Computed values

Formula  Symmetry  Method  Result
tantalum oxyphosphate  Pnma  r²SCAN  shear modulus μ 65.0 GPa; E-modulus 172 GPa; transverse contraction ratio 0.32; ρ 4.75 g/cm³; B 161 GPa; universal anisotropy index A^U 0.28
Zn9Ni3Sc  C2/m  r²SCAN  optical reflectivity R at 450 nm 56 %; optical reflectivity R at 550 nm 55 %; optical reflectivity R at 633 nm 57 %; optical reflectivity R at 650 nm 58 %
Sr2Pd3  Cmce  r²SCAN  EFG tensor eigenvalue Vzz for Sr -3.33 ×10²¹ V/m²; EFG asymmetry (Sr) 0.59; size of the Sr NMR quadrupolar coupling CQ 24.5 MHz; highest nuclear quadrupole resonance frequency of strontium 3.97 MHz
Cr(SO4)2  P1  r2SCAN+U  average Bader volume of Cr 7.1 Å^3; average Bader volume of S 3.5 Å^3; average Bader volume of O 15.1 Å^3
AgNi4Sc5  P4/mmm  r²SCAN  mean atoms-in-molecules (AIM) charge on Sc 1.49 e; mean atoms-in-molecules (AIM) charge on Ni -1.55 e; mean atoms-in-molecules (AIM) charge on Ag -1.25 e
Al2TaHf  P4/mmm  r²SCAN  absorption cross section per particle volume (C_abs/V) for a small sphere immersed in water, 400 to 700 nm 17 μm²/μm³; absorption cross section per particle volume (C_abs/V) for a small sphere immersed in water, 700 to 1350 nm 5.3 μm²/μm³
CH3ON5  Cc  r2SCAN+rVV10  average volume per atom 9.3 Å³ per atom
Zr3SrN4  R-3m  r²SCAN  bulk elastic modulus 205 GPa